{"formula": "FeNi₄Al", "sg": "#123", "xc": "r2SCAN meta-GGA", "net spin moment [Bohr magnetons per atom]": 0.75}